First-principles data

Within r2SCAN+rVV10, the band of the O-H stretch of weakly hydrogen-bonded OH bonded to Hf and Si (one mode per cell) at the reacting site after the step O-H* + O-Hf(OH)3* → (O)2Hf(OH)2* + H2O (earlier: HfCl4 binds at O-H and loses Cl as HCl, then H2O replaces the grafted group's Cl with OH, releasing HCl (three times)) on amorphous SiO2 surface model (OH coverage = 4.1 nm⁻²) (A_cell = 1.5 nm²) (remark: such values missed their lab check in r2SCAN+rVV10; one small patch, and a learned potential made the glass; the product may have lower forms; rough for a hydrogen-bonded group) is found to have an anharmonic vibrational frequency in the Morse approximation of 3503 1/cm.